Within r2SCAN, the (111) surface plane of V$_{3}$Zn (Pm-3n, cubic) is found to have a work function of 4.02 eV.

Within TASK, AgCuZrTe3 (C2/m) is found to have a theoretical excess of the least direct gap over the band gap in TASK of 0.11 eV.

Within r2SCAN, AgCdGaTe$_{3}$ (Cm, monoclinic) is found to have a lattice thermal conductivity along a at 300 K by the Boltzmann equation in r2SCAN of 1.71 W/(m K), a lattice thermal conductivity along b at 300 K by the Boltzmann equation in r2SCAN of 2.18 W/(m K), a lattice thermal conductivity along c at 300 K by the Boltzmann equation in r2SCAN of 1.81 W/(m K), a free path beyond which half of the heat is carried at 300 K by the Boltzmann equation in r2SCAN of 69.1 nm, a mean lattice thermal conductivity with one isotope of each element at 300 K by the Boltzmann equation in r2SCAN of 1.90 W/(m K) and a share of the heat-carrying phonons' scattering that is by four-phonon collisions at 300 K by the Boltzmann equation in r2SCAN of 25.4 %.

Within HSE06, SrMg$_{3}$GeN$_{4}$ (I4$_{1}$/a, tetragonal) is found to have a formation energy of -0.76 eV per atom.

Within RPBE, La2C (R-3m) (compare: elements) is found to have a volume in RPBE of 28.97 Å³ per atom and a formation energy in RPBE of -0.121 eV per atom.

In$_{4}$S$_{3}$ (Pnnm, orthorhombic) was studied in AMSET without the carriers' screening of phonons (r2SCAN's bands fitted to HSE06's, with spin-orbit coupling), where its mobility of holes at 600 K by AMSET equals 21 cm²/(V s), its peak power factor with holes at 600 K by AMSET equals 5.0 μW/(cm K²), its Seebeck coefficient with 10¹⁹ holes per cm³ at 600 K by AMSET equals 309 μV/K, its peak figure of merit with holes at 600 K for an assumed lattice equals 0.26, its mobility of holes at 600 K by AMSET along the second-best axis equals 17 cm²/(V s) and its rate at which polar phonons scatter holes in the pure crystal at 600 K equals 187.2 per ps.

ZnSnBiSb (R3m, rhombohedral) was studied in Meep, on r2SCAN+rVV10, where its wire-grid extinction ratio at 193 nm equals 9.4 dB and its wire-grid transmittance at 193 nm equals 27 %.

Within r2SCAN, Γ phase (Fe$_{4}$Zn$_{9}$) is found to have a volume of 13.5 Å³ per atom.

Within r2SCAN+D4, Bi$_{3}$AsS$_{3}$ (R3m, rhombohedral) is found to have a density of 6.70 g/cm³ and an energy above competing phases of 80 meV/atom.

When LiAlO2 (R-3m) is measured, the density is 3.4 g/cm³ (α, theoretical density). Within HSE06, α-LiAlO$_{2}$ is found to have a theoretical least direct gap of 8.57 eV, a density of 3.43 g/cm³ and an energy above competing phases of -81 meV/atom.

SnSb$_{3}$ (R-3m, rhombohedral) was studied in Eliashberg theory (on r2SCAN's linear response, with PBEsol's spin-orbit correction), where its product of λ and the phonons' mean square energy in r2SCAN, with any correction for spin-orbit coupling equals 52 meV² and its logarithmic mean energy of the phonons that couple in r2SCAN, with any correction for spin-orbit coupling equals 8.6 meV.

Within r2SCAN, knorringite (Mg$_{3}$Cr$_{2}$Si$_{3}$O$_{12}$) is found to have a theoretical band gap of 3.57 eV.

Cs3ErO3 (C2/m) was studied in an optimally tuned hybrid (remark: 4f levels left out), where its theoretical band gap equals 4.64 eV.

KBaGa (P-3m1, trigonal) was studied in r2SCAN (remark: the magnetic order is undecided), where its net magnetic moment equals 0.07 μB per atom.

NdCdAsO (P4/nmm, tetragonal) was studied in PBEsol, with HSE06's band energies, where its weighted electron mobility, the mobility times the density-of-states mass to the power 3/2 equals 30 cm²/(V s) and its electron mobility along c, where the crystal is tetragonal, trigonal or hexagonal equals 180 cm²/(V s).

Within r2SCAN, BaNi$_{5}$Ge$_{3}$ (Cmcm, orthorhombic) is found to have a resistivity at 300 K of a square wire 8 nm wide in r2SCAN, with any correction for spin-orbit coupling of 44.2 μΩ cm, a Drude lifetime of the electrons at 300 K in r2SCAN, with any correction for spin-orbit coupling of 15.4 fs, a phonon-limited resistivity at 77 K by Ziman's formula in r2SCAN, with any correction for spin-orbit coupling of 6.93 μΩ cm, a plasma energy in r2SCAN, with any correction for spin-orbit coupling of 2.73 eV, a rise of the phonon-limited resistivity with temperature at 300 K of 0.360 % per K and a ratio of the highest to the lowest resistivity by direction in r2SCAN, with any correction for spin-orbit coupling of 1.65.

OsTe$_{2}$ (Pnnm, orthorhombic) was studied in r2SCAN, where its bulk modulus equals 130 GPa.

As$_{8}$Se$_{3}$ (R-3m, rhombohedral) was studied in r2SCAN+D4, where its mean ε2 of the transitions between bands from 800 to 2500 nm equals 16.6.

BaAuSn$_{3}$ (I4mm, tetragonal) was studied in r2SCAN, with independent particles, where its film's extinction coefficient k at 365 nm equals 3.22 and its film's refractive index n at 365 nm equals 1.95.

Within r2SCAN, MoGeSi (P4/nmm, tetragonal) is found to have a shear modulus of 171 GPa and a Young's modulus of 396 GPa.

Cs$_{2}$BaBr$_{4}$ (I-42d, tetragonal) was studied in a thermal average over PBEsol's bands (fitted to HSE06's, with spin-orbit coupling), where its holes' conductivity mass on HSE06's bands equals 2.696 mₑ.

Within AMSET without the carriers' screening of phonons (r2SCAN's bands fitted to HSE06's, with spin-orbit coupling), karrooite (MgTi$_{2}$O$_{5}$) is found to have a mobility of holes at 300 K by AMSET of 34 cm²/(V s), a peak power factor with holes at 300 K by AMSET of 12.5 μW/(cm K²), a Seebeck coefficient with 10¹⁹ holes per cm³ at 300 K by AMSET of 356 μV/K, a peak figure of merit with holes at 300 K for an assumed lattice of 0.25, a mobility of holes at 300 K by AMSET along the second-best axis of 10 cm²/(V s) and a rate at which polar phonons scatter holes in the pure crystal at 300 K of 36.3 per ps.

Within the Boltzmann equation for a metal (on r2SCAN's electron-phonon coupling, with PBEsol's spin-orbit correction), Re$_{2}$N (P6$_{3}$/mmc, hexagonal) is found to have a mean free path of electrons at 300 K in r2SCAN, with any correction for spin-orbit coupling of 5.3 nm, a phonon-limited resistivity at 300 K in r2SCAN, with any correction for spin-orbit coupling of 24.39 μΩ cm, a resistivity at 300 K of a square wire 8 nm wide in r2SCAN, with any correction for spin-orbit coupling of 34.1 μΩ cm, a Drude lifetime of the electrons at 300 K of 7.32 fs, a ratio of the highest to the lowest resistivity by direction in r2SCAN, with any correction for spin-orbit coupling of 1.14 and a phonon-limited resistivity at 300 K along the best direction in r2SCAN, with any correction for spin-orbit coupling of 23.40 μΩ cm.

Cd2Ge2As3P (C2) was studied in r2SCAN, where its lattice thermal conductivity along a at 300 K by the Boltzmann equation in r2SCAN equals 7.03 W/(m K), its lattice thermal conductivity along b at 300 K by the Boltzmann equation in r2SCAN equals 7.22 W/(m K), its lattice thermal conductivity along c at 300 K by the Boltzmann equation in r2SCAN equals 7.29 W/(m K), its free path beyond which half of the heat is carried at 300 K by the Boltzmann equation in r2SCAN equals 223.0 nm, its mean lattice thermal conductivity with one isotope of each element at 300 K by the Boltzmann equation in r2SCAN equals 7.30 W/(m K) and its share of the heat-carrying phonons' scattering that is by four-phonon collisions at 300 K by the Boltzmann equation in r2SCAN equals 11.5 %.

orthorhombic SrBi$_{2}$Nb$_{2}$O$_{9}$ was studied in r2SCAN+rVV10, where its shear modulus equals 56 GPa and its Young's modulus equals 135 GPa.

Within r2SCAN+rVV10, the (001) surface plane of K$_{2}$Cu$_{2}$ThS$_{4}$ (C2/m, monoclinic) is found to have an ionization potential of 1.97 eV.

Within r2SCAN, ScIn$_{3}$S$_{6}$ (I4$_{1}$/amd, tetragonal) is found to have a formation energy of -1.10 eV per atom.

HfRhSn (P-62c) was studied in r2SCAN, where its density equals 11.88 g/cm³, its energy above competing phases equals -29 meV/atom, its cohesive energy equals 5.79 eV/atom and its states at Fermi level equals 0.38 per eV per atom.

Within r2SCAN, CuZnGa$_{4}$ (P4/mmm, tetragonal) is found to have a net magnetic moment of 0.00 μB per atom.

Within HSE06, Sr$_{2}$PBr (R-3m, rhombohedral) is found to have a theoretical least direct gap of 2.36 eV.

Within r2SCAN, NaCl-type ThN is found to have a depth of absorption at 30.4 nm by TDDFT of 21.5 nm, a depth of absorption at 58.4 nm by TDDFT of 7.5 nm, a reflectance at 30.4 nm by TDDFT of 2.19 % and a reflectance at 58.4 nm by TDDFT of 8.5 %.

Within r2SCAN, Sc$_{5}$Tc (C2/m, monoclinic) is found to have a net magnetic moment of 0.00 μB per atom.